Simulation summary

cubic Sc2O3 (Ia-3), Re on Sc's site, on the 8a site with 6 O neighbours at a mean 2.12 Å; DD-RSH-CAM; distance from the Re atom to its nearest neighbour, O (charge +4): 1.86 Å; displacement of the Re atom from the lattice site (charge +4): 0.00 Å; distance from the Re atom to its nearest neighbour, O (charge +3): 1.91 Å; displacement of the Re atom from the lattice site (charge +3): 0.00 Å; distance from the Re atom to its nearest neighbour, O (charge +2): 1.94 Å; displacement of the Re atom from the lattice site (charge +2): 0.00 Å
wurtzite BeO (No. 186), rhenium substitutional on beryllium (Re_{Be}); r2SCAN; distance from the Re atom to its nearest neighbour, O (charge +1): 1.92 Å; displacement of the Re atom from the lattice site (charge +1): 0.30 Å; distance from the Re atom to its nearest neighbour, O (charge 0): 1.97 Å; displacement of the Re atom from the lattice site (charge 0): 0.39 Å; distance from the Re atom to its nearest neighbour, O (charge -1): 2.05 Å; displacement of the Re atom from the lattice site (charge -1): 0.38 Å